DFT results

DFT-r2SCAN run on Ba2RuPtGa6 [R-3m] finished: mean atomic volume = 22.3 Å^3/atom
r2SCAN+rVV10 run on Cs4Rb2BiSb [No. 187] finished: mean Bader atomic volume of cesium = 46.2 Å^3, mean Bader atomic volume of rubidium = 35.2 Å^3, mean Bader atomic volume of bismuth = 77.4 Å^3, mean Bader atomic volume of antimony = 75.2 Å^3
DFT-r2SCAN run on MgRh2RuO6 [No. 146] finished: rigidity modulus = 83.3 GPa, modulus of elasticity in tension = 221 GPa, Poisson ratio = 0.33, D_calc = 6.76 g/cm3, bulk modulus −V(∂P/∂V) = 215 GPa, elastic anisotropy (universal index) = 0.78
DFT-r2SCAN run on Mn3C2 [No. 62] finished: C11 = 311 GPa, C12 = 121 GPa, C13 = 106 GPa, C22 = 387 GPa, C23 = 68.6 GPa, C33 = 319 GPa
r2SCAN+rVV10 run on Fr3Ag3As2 [R-3m] finished: energy above the convex hull = 0.0 meV atom⁻¹, D_calc = 7.05 g/cm3, ΔHf (incl. SOC) = -0.397 eV per atom
DFT-HSE06 run on Li3V5O8 [No. 12] finished: computed energy gap = 1.05 eV
r2SCAN+rVV10 run on C12H16N2O5S [P-1] finished: conduction-band effective mass along the [10−1] axis = 2.9 m_e, electron mass 17° off the [101] direction = 3.6 m_e
r2SCAN+rVV10 run on CsK3Na2Sb2 [P3m1] finished: 5p orbital population per Cs atom (occupied states) = 6.0, occupied Cs 5p band center relative to the valence band maximum = -9.44 eV, 3p orbital population per K atom (occupied states) = 6.0, occupied K 3p band center relative to the valence band maximum = -14.82 eV, 5s orbital population per Sb atom (occupied states) = 1.8, occupied Sb 5s band center relative to the valence band maximum = -7.37 eV